rev-vdW-DF2 with HSE06 band edges run on ferroelectric orthorhombic zirconium dioxide, copper replacing zirconium, with the pure elements as reservoirs (remark: not checked against measurements) finished: energy of defect formation with the Fermi level at the gap centre = 9.07 eV, most stable charge state with the Fermi level at midgap = -2 e
scalar-relativistic r2SCAN run on an isolated pair of neutral Be and La atoms, lowest electronic state found finished: highest occupied one-electron energy level at an internuclear separation of 0.9 Å = -3.45 eV, highest occupied one-electron energy level at an internuclear separation of 1 Å = -3.37 eV, highest occupied one-electron energy level at an internuclear separation of 1.1 Å = -3.31 eV, highest occupied one-electron energy level at an internuclear separation of 1.2 Å = -3.27 eV, highest occupied one-electron energy level at an internuclear separation of 1.3 Å = -3.24 eV, highest occupied one-electron energy level at an internuclear separation of 1.4 Å = -3.21 eV
PBEsol on r2SCAN+rVV10 geometries run on free-standing (101) slab of polar orthorhombic (Pca21) HfO2 with 8 cation layers, polar axis c, in-plane lattice relaxed, with areas as cut, bare, faces named by its polarization as cut (remark: not checked against measurements; the film left that phase as it relaxed, and what it became depends on the search) finished: surface excess energy per unit area relative to the parent crystal, averaged over both sides = 1.133 J/m², energy above the bulk monoclinic (P21/c) polymorph = 381.6 meV per cation, vacuum level difference between the polar faces (positive minus negative) = -0.01 eV
RPBE run on a 4-atom Ag cluster on TiN(111), with a full layer of NH in the places of the next N, unreacted with the surface (remark: the same calculation in r2SCAN+rVV10 missed its lab check; a larger cell may hold a lower, longer shape; an idealized termination) finished: energy of the heaped or upright form less the flat-lying form = -0.06 eV
HSE06 run on In/Nb co-doped tetragonal Hf0.5Zr0.5O2 (P42/nmc) with 12.5% In and 12.5% Nb on the cation sites, stress-free, one quasi-random Hf12Zr12In4Nb4O64 cell (remark: not checked against measurements; the tetragonal cell is distorted, and is tetragonal only on average; the cell is held, and may deform if free) finished: average high-frequency dielectric constant ε∞ = 4.62
PBE0-D3(BJ)//ωB97X-D3(BJ) run on gas-phase dissociation SiMe2I → SiMeI + CH3 (remark: not checked against measurements) finished: bond dissociation energy at 0 K = 2.55 eV
PBE0-D3(BJ)//ωB97X-D3(BJ) run on gaseous Al(OAc), name: (acetato)aluminium (remark: not checked against measurements) finished: vertical ionisation energy (VIE) = 8.13 eV, IP_ad = 7.79 eV
RPBE//rev-vdW-DF2 run on surface reaction BH2_ads → BH_ads + H_ads on single-crystal Ni(111) (remark: not checked against measurements) finished: energy of reaction with all species adsorbed separately = -0.16 eV
HSE06 run on α-quartz SiO2 (P3221), Pt on Si's site, in its lowest form at each charge (remark: a doubtful state; the supercell may bias an open shell's anisotropy; depends on the cell's size; not checked against measurements) finished: strain derivative of the defect formation energy, dE_f/dε, for biaxial tension in the (001) plane, q = -1, EF at the VBM = -102 meV/%, rate of change of the formation energy with uniaxial-stress tensile strain along [100], q = -1, Fermi energy at the valence band edge, lowest value over orientations = -83 meV/%, strain coefficient of the formation energy (tension positive) for uniaxial loading along [100] with free lateral relaxation, most positive over orientations, charge -1, Fermi level at EV = 17 meV/%
harmonic transition-state theory on optB88-vdW//rev-vdW-DF2 run on H2* + F* → HF* + H* over Mo(110) at an F precoverage of 10.7 per nm², 1.12 nm² cell (remark: the same calculation in rev-vdW-DF2 missed its lab check on clean surfaces' barriers; an adsorbed state may be short-lived; the layer rearranges into a higher form than its reference, and a lower one may exist; the layer has a lower arrangement that the search missed) finished: 200 °C forward rate constant per site at unit coverages, log10(k/s⁻¹) = 2.2, 300 °C forward rate constant per site at unit coverages, log10(k/s⁻¹) = 4.1, 400 °C forward rate constant per site at unit coverages, log10(k/s⁻¹) = 5.4
HSE06 run on oxygen vacancy in amorphous In–Ga–Zn–O (In:Ga:Zn = 1:4:1), 174-atom sample no. 5, Fermi level at the conduction band minimum, against ½O2 (remark: a learned potential made the glass; not checked against measurements) finished: formation energy of the most favorable site in the +2 charge state = 2.62 eV, formation energy of the most favorable site in the 0 charge state = 2.03 eV
HSE06 run on hexagonal gallium(III) nitride, fluorine replacing nitrogen adjacent to aluminum replacing gallium, in its lowest form at each charge (remark: its two charges lie on unlike sites or axes; not checked against measurements) finished: (2+/0) charge transition level above the VBM = 2.58 eV, dε(+2/0)/dP, referenced to the VBM = -5 meV/GPa, d[EC − ε(+2/0)]/dP = 43 meV/GPa
r2SCAN+rVV10 run on Cu_6 adsorbed on Si0.5Ge0.5(100)-(2×1) with two H atoms per surface dimer, one at each end, lowest form found, unreacted with the surface (remark: this method missed its lab check; a larger cell may hold a lower, longer shape; rests on an intact structure that is metastable against reacting with the surface) finished: energy per atom relative to the bulk metal = 1.29 eV, Eb = (E_slab + n E_atom − E_cluster/slab)/n = 2.85 eV, energy required to break up into separate 4- and 2-atom clusters on the surface = 1.07 eV, energy required to break up into separate 3- and 3-atom clusters on the surface = 1.26 eV
rev-vdW-DF2 run on adsorbed Ta(CH3)2Cl2 on Al-terminated Al3Ta(110) finished: shortest bond from adsorbate Ta to surface Ta = 2.68 Å, shortest Ta-Al distance (adsorbate Ta, surface Al) = 2.75 Å, shortest C-Al distance (adsorbate C, surface Al) = 2.24 Å, shortest Cl-Al distance (adsorbate Cl, surface Al) = 2.41 Å, longest Ta–C bond in the adsorbed species = 2.33 Å, tantalum–chlorine bond length in the adsorbate = 2.52 Å
PBE0-D3(BJ)//ωB97X-D3(BJ) run on gas-phase dissociative electron attachment e⁻ + Si(OH)(OEt)3 → Si(OEt)3⁻ + OH (remark: not checked against measurements) finished: 0 K thermochemical limit for the reaction = 4.30 eV
ωB97M-V//PBE0-D3(BJ) run on gas-phase reaction AlCl(NH2)2 → AlCl(NH2) + NH2 (remark: not checked against measurements) finished: DH_298 (bond dissociation enthalpy) = 456.7 kJ mol⁻¹, reaction Gibbs energy, ΔrG, at T = 298 K and p = 1 bar = 408 kJ mol⁻¹, reaction Gibbs energy, ΔrG, at T = 500 K and p = 1 bar = 375 kJ mol⁻¹, reaction Gibbs energy, ΔrG, at T = 700 K and p = 1 bar = 343 kJ mol⁻¹